DFT results

| compound | symmetry | case | method | result | lab value |
|---|---|---|---|---|---|
| Bi2 O8 Se2(001) surface | P-1 | - | HSE06, as a correction to r2SCAN+rVV10 | ionisation energy by HSE06 9.47 eV; electron affinity by HSE06 5.32 eV | - |
| Ge1 Mo2 Nb2 S8(001) surface | Cmce | against: TiO2 | HSE06, as a correction to r2SCAN+rVV10 | ionisation energy by HSE06 4.97 eV; electron affinity by HSE06 3.84 eV | - |
| Al2 Ga3 Hf1 La3 O14(10-10) surface | P321 | against: SiC | HSE06, as a correction to r2SCAN | ionisation energy by HSE06 7.43 eV; electron affinity by HSE06 1.44 eV | - |
| Ga1 O8 Ti2 V1(010) surface | Cmce | - | HSE06, as a correction to r2SCAN+rVV10 | ionisation energy by HSE06 8.24 eV; electron affinity by HSE06 5.81 eV | - |
| PbTiGe4O12 | P-31m | (10-12) surface | HSE06, as a correction to r2SCAN+rVV10 | ionisation energy by HSE06 8.93 eV; electron affinity by HSE06 at the most stable face 6.06 eV | - |
| α-quartz-type gallium(III) arsenate(01-12) surface | P3_121 | - | HSE06, with the vacuum from r2SCAN+rVV10 | ionisation energy by HSE06 10.00 eV; electron affinity by HSE06 at the most stable face 4.57 eV | - |
| Ba1 Ge1 N2(010) surface | Cmce | - | HSE06, as a correction to r2SCAN+rVV10 | ionisation energy by HSE06 2.47 eV; electron affinity by HSE06 at the most stable face -1.00 eV | - |
| B1 aluminium nitride(100) surface | - | against: Si | HSE06, as a correction to r2SCAN+rVV10 | ionisation energy by HSE06 5.24 eV; electron affinity by HSE06 -0.92 eV | AlN (P63mc): ionisation energy = 9.5 eV (air-exposed epitaxial film, unchanged after sputter and anneal, synchrotron ARUPS); AlN (phase not stated): electron affinity = 1.9 eV (clean surface, approximate) |